monoclinic V3MoB4 in Pm by PBEsol → computed band gap 0.00 eV
TlHBr2 in I4/mcm, (100) surface, 7.3 Å film by HSE06 → computed band gap 3.88 eV
tetragonal Mg2RhAu(110) surface in P4/mmm, film thickness 9.1 Å by MS-B86bl → computed band gap 0.00 eV
monoclinic Ni3Ag6InSb in Cm by HSEsol → computed band gap 0.00 eV
cubic PuGe3(111) surface in Pm-3m, film thickness 9.7 Å by PBEsol (remark: not the ground state) → computed band gap 0.00 eV
orthorhombic Mg3Ag3Zn2(100) surface in Immm, film thickness 8.3 Å by PBEsol → computed band gap 0.00 eV
monoclinic Mg2Cd3STe4(010) surface in Cm, film thickness 6.7 Å by HSE06 → computed band gap 2.67 eV
AgInSe2, slab cut parallel to the (11-20) plane, ~9 Å thick, indexed on the ordered crystal's axes by PBEsol → computed band gap 0.68 eV
orthorhombic CaIrZn2 in Cmcm by HSE06 → computed band gap 0.00 eV
rhombohedral Co3Ag2PdSb6 in R-3 by HSE12 → computed band gap 0.00 eV
orthorhombic In2GaAs3(110) surface in C2221, film thickness 11.3 Å by r2SCAN → computed band gap 1.00 eV
TlInSe, slab cut parallel to the (100) plane, thickness t ≈ 11 Å (ordered-cell indices), K substitution at the outermost Tl sites by vdW-DF2 → computed band gap 0.48 eV
monoclinic Cu2CdGeSSe3(010) surface in Cm, film thickness 12.0 Å by PBEsol → computed band gap 0.63 eV
CaZn2GaAl in Imm2, (100) surface, 8.1 Å film by HSE06 → computed band gap 0.00 eV
cubic TaNbMoCr(110) surface in F-43m, film thickness 6.6 Å by HSE06 → computed band gap 0.00 eV
Pb8Sn2Se6Te3S in Pm by HSE06 → computed band gap 0.42 eV
monoclinic Ta2V2C3(001) surface in C2/m, film thickness 10.0 Å by HSE06 → computed band gap 0.00 eV
hexagonal CrMoRu6 in P-6m2 by HSE06 → computed band gap 0.00 eV
orthorhombic Ca2PtO4(100) surface in Pbam, film thickness 8.6 Å by HISS+SOC → computed band gap 2.03 eV
tetragonal MgSn4Te5 in I4/m by sX-LDA → computed band gap 0.21 eV
monoclinic CoCu2Al4(110) surface in C2/m, film thickness 7.9 Å by HSE06 → computed band gap 0.00 eV
Pd8CuIn2, slab cut parallel to the (100) plane, ~13 Å thick, indexed on the ordered crystal's axes by HSE03 → computed band gap 0.00 eV
monoclinic Bi2Te2Se(001) surface in P21/m, film thickness 11.9 Å by HISS → computed band gap 0.79 eV [observed: Bi2Te2Se (R-3m): band gap 0.3 eV (n-type)]
orthorhombic Zr2ZnC(001) surface in Cmcm, film thickness 4.5 Å by AM05 → computed band gap 0.00 eV
MgMnTeSe in Pmm2 by HSE06 → computed band gap 2.06 eV
trigonal KAsSeO6(11-20) surface in P312, film thickness 9.7 Å by HSE12s → computed band gap 4.60 eV
monoclinic IrBiP in P21/c by HSE12s → computed band gap 0.38 eV
Ta2W2C3Si in C2/m by HSE12s → computed band gap 0.00 eV
Hg2Mg3STe2Se2 in Pm by PBEsol → computed band gap 0.00 eV
orthorhombic Si4CSn3 in Pmm2 by r2SCAN → computed band gap 0.00 eV
Cs2CeI6 in Fm-3m, (111) surface, 13.6 Å film by HSE06 → computed band gap 1.93 eV
FeRhCu2 in I-4m2, (100) surface, 5.5 Å film by HSE06 → computed band gap 0.00 eV